First-principles data

[DD-r2SCANH with spin-orbit coupling] Bi₂SeSF₂ (P4/nmm): offset of the lowest direct gap above the band gap computed with DD-r²SCANH = 0.12 eV
[DD-r2SCANH with spin-orbit coupling] CsLuO₂ (R3̄m): offset of the lowest direct gap above the band gap computed with DD-r²SCANH = 0.33 eV
[DD-r2SCANH with spin-orbit coupling] hexagonal Y2O2S (P-3m1): offset of the lowest direct gap above the band gap computed with DD-r²SCANH = 0.24 eV
[DD-r2SCANH] Li₃AlP₂ (Ibam): offset of the lowest direct gap above the band gap computed with DD-r²SCANH = 0.00 eV
[DD-r2SCANH with spin-orbit coupling] RbNaTe (P4/nmm): offset of the lowest direct gap above the band gap computed with DD-r²SCANH = 0.03 eV
[DD-r2SCANH] Na2H2F3(HF2) (Cm): offset of the lowest direct gap above the band gap computed with DD-r²SCANH = 0.00 eV
[DD-r2SCANH with spin-orbit coupling] ZnAlF5 (Immm): offset of the lowest direct gap above the band gap computed with DD-r²SCANH = 0.03 eV
[DD-r2SCANH] MgCl₂·6H₂O (C2/m): offset of the lowest direct gap above the band gap computed with DD-r²SCANH = 0.02 eV
[DD-r2SCANH with spin-orbit coupling] Sr2BrCl3 (Pn-3m): offset of the lowest direct gap above the band gap computed with DD-r²SCANH = 0.00 eV
[DD-r2SCANH] Na₂BeSiO₄ (Pc): offset of the lowest direct gap above the band gap computed with DD-r²SCANH = 0.08 eV
[DD-r2SCANH] lithium metaborate (LiBO₂) (Pna2₁): offset of the lowest direct gap above the band gap computed with DD-r²SCANH = 0.33 eV
[DD-r2SCANH with spin-orbit coupling] Li₃CuCl₄ (P4̄3m): offset of the lowest direct gap above the band gap computed with DD-r²SCANH = 0.01 eV